Calculated properties

1. amorphous ZrB₂ with one zirconium atom removed, mean value over the sites sampled: r2SCAN (remark: not checked against measurements; a learned potential made the glass; sites were chosen for an easy hop of the host's atom) ΔE‡ for a neighboring Zr atom hopping into the vacancy 1.30 eV